{"formula": "InNiAuAg", "sg": "P3m1, trigonal", "xc": "DFT (PBEsol)", "elastic Debye temperature [K]": 204.9}
{"formula": "Pt2SiSn", "sg": "Fdd2, orthorhombic", "xc": "DFT (PBEsol)", "elastic Debye temperature [K]": 220.6}
{"formula": "AlGa3P3As", "sg": "Pmm2, orthorhombic", "xc": "PET-MAD-S 1.6 (machine-learned potential)", "elastic Debye temperature [K]": 408.3}
{"formula": "PbSn3Co2", "sg": "Fmm2, orthorhombic", "case": "in the Rh2Sn3Pb lattice", "xc": "DFT (PBEsol)", "elastic Debye temperature [K]": 239.8}